{"compound": "HfNb3WC5", "space_group": "#160", "system": "neutral antisite hafnium on the niobium sublattice (site 1 of 3), 40-site supercell", "method": "r2SCAN+SOC", "mean density of states in a window of roughly ±0.4 eV centred on EF [states/eV per atom]": 0.306}
{"compound": "Mn4FePtNi4", "space_group": "#99", "system": "(110) facet, d_slab = 4.1 Å", "method": "HSE", "electron work function [eV]": 4.20}
{"compound": "NaY2AgSe4", "space_group": "#10", "system": "neutral vacancy on the sodium sublattice, 32-site supercell", "method": "r²SCAN", "average outward breathing displacement of the defect's nearest neighbours [Å]": 0.016, "maximum host-atom displacement Δr_max [Å]": 0.170}
{"compound": "La3ZnIn2", "space_group": "#123", "method": "WC", "mean density of states in a window of roughly ±0.2 eV centred on EF [states/eV per atom]": 0.843}
{"compound": "Sc3MgO", "space_group": "Pm-3m", "method": "HSE", "νH": 0.194, "isotropic aggregate VP [km s⁻¹]": 7.536, "transverse acoustic velocity vT in polycrystalline form [km s⁻¹]": 4.645, "θD from the mean sound velocity [K]": 582.9}
{"compound": "NiFe", "space_group": "#141", "system": "(101) facet, d_slab = 12.5 Å", "method": "r²SCAN", "surface energy [J/m^2]": 2.71}
{"compound": "CaCu2Zn3", "space_group": "P6/mmm", "method": "r2SCAN-L", "mean density of states in a window of roughly ±0.4 eV centred on EF [states/eV per atom]": 0.437}
{"compound": "Zr2TaSiC4", "space_group": "#156", "system": "(11-20) facet, d_slab = 6.8 Å", "method": "r²SCAN", "IP [eV]": 3.40}